First-principles data

r²SCAN run on RuMn3Y2Si4 in P-4m2, No. 115 finished: polycrystalline transverse sound velocity = 3.846 km s⁻¹, Debye temperature from elastic constants = 503.0 K